| formula | space group | system | method | remark | result | experimental value |
|---|---|---|---|---|---|---|
| 3R-molybdenum disulphide | R3m, no. 160 | - | r2SCAN+rVV10 | - | lowest optical phonon at the zone centre (negative if imaginary) 287.6 cm⁻¹; mean lattice thermal conductivity at 300 K 67.55 W/(m K); lattice thermal conductivity across the c axis at 300 K 99.78 W/(m K); lattice thermal conductivity along the c axis at 300 K 3.089 W/(m K); mean lattice thermal conductivity at 300 K with a single isotope of each element 80.02 W/(m K) | MoS2 (P63/mmc): thermal conductivity = 50 W/(m K) (multilayer, approximate), thermal conductivity = 52 W/(m K) (in the basal plane, 298 K, few-layer, laser-power-dependent Raman); MoS2 (phase not stated): thermal conductivity = 4.75 W/(m K) (along c, 298 K, bulk, approximate value) |
| TiTa4Mo | C2/m | +0.75% uniaxial strain along [100] | DFT (r2SCAN) | - | longest distance from Mo to its first shell of neighbours 2.806 Å; mean transverse strain -0.261 % | - |
| AuCuF₆ | R3̄, no. 148 | - | DFT (r2SCAN) | - | lattice constant c 13.70 Å; density 5.547 g/cm³; mean distance to the nearest neighbour 1.951 Å; shortest distance from Cu to its first shell of neighbours 1.943 Å; longest distance from Cu to its first shell of neighbours 1.943 Å | - |
| ScGaAl₂N₄ | Pm, no. 6 | under an applied pressure of 8 GPa | hybrid DFT (HSE06) | - | calculated smallest direct gap 4.600 eV | - |
| SrMgZn2Al2 | P-3m1 | - | DFT (r2SCAN) | - | density 3.849 g/cm³; mean distance to the nearest neighbour 2.770 Å; lattice constant a 4.434 Å; lattice constant c 7.519 Å; mean distance from the Sr site to its 14 nearest neighbours 3.478 Å | - |
| InAl3Sb4 | P3m1 | - | PET-OMat-S (machine-learned potential) | without LO-TO splitting | highest zone-center phonon 308 cm-1 | - |
| Mo₂IrRh | P4/mmm, no. 123 | - | hybrid DFT (HSE06) | - | formation energy -0.3 eV/atom | - |
| layered perovskite rubidium tetrafluoromanganate(II) | - | - | DFT (LDA) | not the ground state | largest spin moment on one atom 4.449 μB | - |